Simulation summary

LiMgPdSn in P-42m was studied in r2SCAN, where its density ρ equals 6.259 g/cm3, its average nearest-neighbor distance ⟨dNN⟩ equals 2.775 Å, its length of lattice vector a equals 6.531 Å and its c lattice constant equals 6.379 Å. Ba2Sc2O5 in Pbam (under 4 GPa) was studied in PET-OMat-S (machine-learned potential), where its V/N equals 15.5 Å^3/atom. Within r2SCAN, RbAgC2 in P4_2/mmc is found to have a GH of 12.03 GPa, an isotropic Young's modulus in the Voigt–Reuss–Hill (VRH) scheme of 31.27 GPa, a c11 of 151.9 GPa, a c12 of 4.70 GPa and a c13 of 6.90 GPa. Within CAM-B3LYP, Sn3PbO8 in Pm ((001)-plane biaxial strain: -2%) is found to have a computed band gap Eg of 4.78 eV. Pd2AgSb in P4/mmm was studied in MACE-MPA-0 (machine-learned potential), where its compression modulus equals 110 GPa. Zr4NiGa in P4/mcc (under 9 GPa) was studied in PBEsol, where its electronic density of states near the Fermi level (within about 0.4 eV) equals 1.125 states/eV per atom. Within vdW-DF3-opt1, C7H11NO4 in P2_1 (under 2 GPa) (remark: doubtful) is found to have a me* of 3.77 m0. LiGaSe2 in P-4m2 was studied in r2SCAN, where its ΔHf equals -1.04 eV/atom. FrKMnF5 in Pmmm was studied in PBEsol, where its S-wave velocity of the polycrystalline material equals 1.452 km s⁻¹ and its θD from the mean sound velocity equals 179.9 K. Within PBEsol, Hg4Cu3 in I4/mmm is found to have a density ρ of 13.99 g/cm3, an average nearest-neighbor distance ⟨dNN⟩ of 2.671 Å, a length of lattice vector a of 3.050 Å, a c lattice constant of 25.33 Å and a mean first-shell distance ⟨R⟩ for the Hg site of 2.985 Å. Within SevenNet-l3i5 (machine-learned potential), Nb3Cr2 in I4/mmm is found to have a V/N of 15.7 Å^3/atom. Within PBEsol, MgZn3Se3Te in Amm2 is found to have a reciprocal of the direction-averaged inverse hole effective mass of 0.234 m0, a GH of 22.83 GPa, an isotropic Young's modulus in the Voigt–Reuss–Hill (VRH) scheme of 60.33 GPa, a Poisson's ratio (Hill) of 0.321 and a polycrystalline longitudinal sound velocity of 4.202 km s⁻¹. Within vdW-DF3-opt2, Nb2CSe2 in R-3m (starting from the R-3m structure) is found to have a V/N of 17.3 Å^3/atom. SnGe4Se5 in C2/m (-0.5% uniaxial strain parallel to [100]) was studied in r2SCAN, where its largest Se–ligand distance in the first coordination shell equals 2.940 Å and its ⟨ε⊥⟩ equals 0.119 %. Within WC, MgZrO3 in P4mm is found to have a me* of 0.45 m0. Within HSE06+D3, body-centered cubic sulfur(VI) fluoride (under 8 GPa) is found to have a computed Eg (direct) of 9.608 eV. YInPb2O7 in Imma (same cell size and shape as YInRu2O7) was studied in evGW0@r2SCAN, where its computed Eg (direct) equals 2.303 eV. Within PBEsol, body-centered cubic trisilver phosphate (-0.8% uniaxial strain parallel to [001]) is found to have a median of the optical transition energies of 6.481 eV, an E(ε) − E(0) of 0.169 meV per atom and an axial stress under uniaxial loading (tensile positive) of -0.438 GPa. Co7Pd in P-6m2 was studied in MACE-MPA-0 (machine-learned potential) (remark: without LO-TO splitting), where its highest Γ-point phonon frequency equals 251 cm^-1. C51H33Cl3O4S4 in P1 (under 2 GPa) was studied in r2SCAN+D3(BJ) (remark: doubtful: the cell isn't fully relaxed), where its lowest q = 0 optical phonon frequency ν_opt (minus sign if imaginary) equals 45.59 cm^-1. Within HSE06, Ge2SeTe in R3m (R3m-ordered, unlike-pair fraction 55%) (remark: doubtful: it includes the strain energy of another functional's geometry) is found to have an energy relative to the R3m ordering with 40% unlike pairs of 15.41 meV per atom. Within revPBE0, CsK5As2 in P3m1 is found to have a computed band gap Eg of 1.29 eV. Within PBEsol, CeGa in Pm-3m (remark: doubtful) is found to have an electronic density of states near the Fermi level (within about 0.2 eV) of 3.977 states/eV per atom, a spin polarization ratio near the Fermi energy of 66.74 % and a structural energy difference relative to the Cmcm form of -10.14 meV per atom. Within GW (G0W0@PBE), S in P3221 (at 0.5 GPa) is found to have a computed Eg (direct) of 3.640 eV.